Na5GaGe2 (P21/m, monoclinic), (100)-oriented surface, thickness t = 11.1 Å | DFT-LDA | theoretical bandgap 0.00 eV
LaNiBi (F-43m, cubic) | rMS-RPBEl | conduction-band effective mass 0.48 m_0
Sn2Pb3STe4 (Imm2, orthorhombic) | mBJ | hole conductivity effective mass (directional harmonic mean) 0.147 m_0 | median optical excitation energy 2.254 eV
Fe2Ir5Ni2, (001) film, about 11 Å thick (on the ordered crystal's own axes), with Ru for the outermost Fe | DFT (PBEsol) | total magnetic moment per atom 0.21 Bohr magnetons per atom
MoRh2 (Pnma, orthorhombic), (001)-oriented surface, thickness t = 4.1 Å | r2SCAN+SOC | WF 4.18 eV
InGa2Te3, point defect v_{Te}^{×} (site 6 of 6) in a sheet, 36-atom supercell | HSE06 hybrid DFT | EA 3.98 eV
ZrPdAs (P31m), Ti substituting for Zr, 1 in 9 | rev-vdW-DF2 | density of electronic states g(E) within roughly 0.4 eV on either side of the Fermi level 0.625 states/eV per atom
Au5Cu4, (001) surface slab, roughly 7 angstroms thick | DFT-LDA | WF 4.81 eV